Calculated properties

La$_2$FeScSe$_6$ (lanthanum iron scandium selenide) (space group #225) by MACE-MPA-0 (machine-learned potential) => formation enthalpy -1.16 eV/atom
Bi$_2$Cu$_3$K$_2$Rb (space group R$\bar{3}$m) by DFT-PBEsol => formation enthalpy -0.07 eV/atom
Hf2Zr2Al3 (space group P6/mmm) by DFT-PBEsol => formation enthalpy -0.42 eV/atom
ordered Zr$_{0.5}$Ti$_{0.5}$PdSi (space group #115) by vdW-DF-cx (remark: doubtful: it includes the strain energy of another functional's geometry) => formation enthalpy -0.70 eV/atom
AgC$_2$S$_2$O$_6$F$_6$ (silver(II) trifluoromethanesulfonate) (space group #2) by rev-vdW-DF2 => formation enthalpy -1.31 eV/atom
MgSc$_2$O$_4$ (magnesium scandium oxide) (space group #64) by vdW-DF2 => formation enthalpy -3.60 eV/atom
ordered In$_{0.8}$Ga$_{0.2}$Sb (space group #82) by AM05 (remark: doubtful: it includes the strain energy of another functional's geometry) => formation enthalpy -0.10 eV/atom
C4 Ge4 Si6 Sn1 Zr1 (space group #38) by PET-OMAD-S (machine-learned potential) => formation enthalpy 0.21 eV/atom
Ba$_2$ScO$_4$ (barium scandium oxide) (space group #139) by SevenNet-l3i5 (machine-learned potential) => formation enthalpy -2.76 eV/atom
Na2Bi2O2SSe (space group Cmm2), Cmm2 order by vdW-DF-cx (remark: doubtful: it includes the strain energy of another functional's geometry) => formation enthalpy -1.04 eV/atom
Br2 Cl4 Cs2 Te1 (space group #139) by optB88-vdW => formation enthalpy -1.52 eV/atom
intermetallic Ti$_2$PdCuGa$_4$ (space group #38) by DFT-PBEsol => formation enthalpy -0.42 eV/atom
intermetallic Pd$_4$Ag$_5$ (space group #12) by PET-MAD-S 1.6 (machine-learned potential) => formation enthalpy -0.04 eV/atom
Hf6CuTe2 (space group P-62m) by DFT-HSE06 => formation enthalpy -0.42 eV/atom
intermetallic V$_5$Pt (space group #12) by DFT-r2SCAN => formation enthalpy -0.33 eV/atom
intermetallic TaRuCoGa (space group #215) by MACE-MPA-0 (machine-learned potential) => formation enthalpy -0.43 eV/atom
C1 Ge2 Si3 (space group #115) by r²SCAN-L (remark: doubtful: it includes the strain energy of another functional's geometry) => formation enthalpy 0.29 eV/atom
intermetallic In$_2$AgAu$_3$Sn$_3$ (space group #156) by vdW-DF-C09 => formation enthalpy -0.09 eV/atom
intermetallic Ir$_7$Ni (space group #225) by SCAN+rVV10 => formation enthalpy 0.01 eV/atom
Ir1 N1 Te1 (space group #14) by revTPSS => formation enthalpy 0.39 eV/atom
C7H4F2Se (space group P21/m) by HSE06+D3(BJ) => formation enthalpy -0.14 eV/atom
intermetallic Zr$_4$Ti$_4$Ag$_3$Au (space group #107) by DFT-HSE06 => formation enthalpy -0.13 eV/atom
ordered WS$_{0.5}$Se$_{1.25}$Te$_{0.25}$ (space group #156) by DFT-PBEsol (remark: doubtful: it includes the strain energy of another functional's geometry) => formation enthalpy -0.57 eV/atom
intermetallic InSnBi (space group #215) by DFT-r2SCAN => formation enthalpy 0.18 eV/atom
Ti4RuPt (space group P4/mmm) by DFT-r2SCAN => formation enthalpy -0.67 eV/atom
Ca5BiPO2 (space group Cm) by PBEsol+D3(BJ) (remark: doubtful: it includes the strain energy of another functional's geometry) => formation enthalpy -1.99 eV/atom
S1 Se1 Sn3 Te1 (space group #44) by DFT-HSE06 (remark: doubtful: it includes the strain energy of another functional's geometry) => formation enthalpy -0.30 eV/atom
Br2 I1 Pb1 Rb1 (space group #36) by AM05 => formation enthalpy -1.38 eV/atom
ordered Fr$_2$MgTe$_{0.5}$Se$_{1.5}$ (space group #8) by MS2 (remark: doubtful: it includes the strain energy of another functional's geometry) => formation enthalpy -1.25 eV/atom
VRuCrPt (space group Pmmm) by DFT-r2SCAN => formation enthalpy -0.18 eV/atom
Sr$_2$NiSi$_3$ (strontium nickel silicide) (space group #189) by PET-OMat-S (machine-learned potential) => formation enthalpy -0.46 eV/atom
Ga1 S1 Se1 Tl1 (space group #156) by r²SCAN+D3(BJ) => formation enthalpy -0.44 eV/atom